DFT results

a Ge dangling bond, two Ge and one Si backbonds, near the SiO$_2$/Si$_{0.25}$Ge$_{0.75}$(001) interface with relaxed Si$_{0.25}$Ge$_{0.75}$ (depth in Si$_{0.25}$Ge$_{0.75}$ = 0.5 Å, relative to interface 2) was studied in HISS (remark: one site in one model; the same calculation in HSE06 failed its lab check on Si and SiC), where its effective correlation energy U (charge 0) equals 0.95 eV.